First-principles data

trigonal SrBi₂O₆ in #162 / r2SCAN / theoretical density 6.92 g/cm3 / E_compound − E_competing phases 21 meV/atom / energy of cohesion 4.09 eV per atom
orthorhombic Y₂InN(011) in #63 / r2SCAN / surface energy σ 1.15 J/m2
orthorhombic YTcB₂ in #62 / r2SCAN / G-modulus 129 GPa / modulus of elasticity 316 GPa
cubic Sc₃O₄ in #221 / r2SCAN, from the optical spectrum / Drude plasma frequency 4.48 eV